BiInLiCs (space group R3m) by GGA-PBEsol => bulk modulus B 17 GPa
As₂SSe₂ (space group R3̄m) by PET-OMat-S+D3(BJ) (machine-learned potential) => bulk modulus B 33 GPa
Ni₄TiMg (space group F4̄3m) by GGA-PBEsol => bulk modulus B 174 GPa
InCa₂ (space group P6̄2m), fixed Sr₂In cell by GGA-PBEsol => bulk modulus B 12 GPa
HfSn2GeO8 (space group Cmmm) by GGA-PBEsol => bulk modulus B 207 GPa
TiHgCu₂S₂Se₂ (space group Fmm2) by SevenNet-0 (machine-learned potential) => bulk modulus B 55 GPa
ordered ZrGa₀.₇₅Al₀.₂₅ (space group Pmm2) by HSE06 => bulk modulus B 120 GPa
GaLiSTe (space group Cc) by HSE06 => bulk modulus B 37 GPa
Be₄CdS₃Te₂ (space group Imm2) by PET-OMAD-S (machine-learned potential) => bulk modulus B 70 GPa
Cu₄Zr₆HfY (space group I4mm) by MACE-MPA-0 (machine-learned potential) => bulk modulus B 99 GPa
Sn₂CoZr₄Hf₂ (space group Amm2) by MACE-MPA-0 (machine-learned potential) => bulk modulus B 110 GPa
CuAl3P2Te2 (space group P-4m2) by vdW-DF-cx => bulk modulus B 68 GPa
InScBr₆ (space group Fm3̄m) by PET-MAD-S 1.6+D3(BJ) (machine-learned potential) => bulk modulus B 37 GPa
WNb₂TaC₄ (space group R3m) by GGA-PBEsol => bulk modulus B 343 GPa
In₂RuZr₆ (space group P6̄2m) by SevenNet-l3i5 (machine-learned potential) => bulk modulus B 92 GPa
YbCsO₂ (space group R3̄m) by MACE-MPA-0 (machine-learned potential) (remark: doubtful: it relaxed to a cell whose proportions differ from the given one's by over 8%) => bulk modulus B 54 GPa
Pt₆PdFe₅ (space group Immm) by SevenNet-l3i5 (machine-learned potential) => bulk modulus B 208 GPa
Au₂V (space group P6/mmm) by r²SCAN (remark: not the ground state; doubtful) => bulk modulus B 186 GPa
ordered Ta₀.₅Nb₀.₅O₂ (space group Pmn2₁) by MACE-MPA-0 (machine-learned potential) => bulk modulus B 215 GPa
CsTlIn2ICl3 (space group Pm) by PET-OMat-S (machine-learned potential) (remark: doubtful: it relaxed to a cell whose proportions differ from the given one's by over 8%) => bulk modulus B 8 GPa
Al₂SbBi (space group P4̄m2), fixed Ga₂SbBi cell by PET-OMAD-S (machine-learned potential) => bulk modulus B 51 GPa
Sn₄Cu₂Pd (space group C2/m) by PET-OMAD-S (machine-learned potential) => bulk modulus B 85 GPa
SnHfS₂Se₂ (space group Cm) by r2SCAN+rVV10 => bulk modulus B 33 GPa
MgPb₂SSe₂ (space group I4mm) by PET-OMAD-S (machine-learned potential) => bulk modulus B 50 GPa
CoIr₂W (space group Amm2) by MACE-MPA-0 (machine-learned potential) => bulk modulus B 360 GPa
HfBaAs₂ (space group P6₃/mmc) by SevenNet-l3i5 (machine-learned potential) => bulk modulus B 69 GPa
Y₄PbCaO₈ (space group F4̄3m) by HSE06 => bulk modulus B 119 GPa
Y₂CsBr₇ (space group Cmmm) by SevenNet-l3i5 (machine-learned potential) => bulk modulus B 24 GPa
NiPd₄Co₃ (space group Pmm2) by GGA-PBEsol => bulk modulus B 211 GPa
Mn₁₂Ge₅ (space group R32) by PET-OMat-S (machine-learned potential) => bulk modulus B 89 GPa
Al₃B₃P₄As₂ (space group P3m1) by HSE06 => bulk modulus B 107 GPa
TiAl3-type InPd₃ by SOGGA => bulk modulus B 181 GPa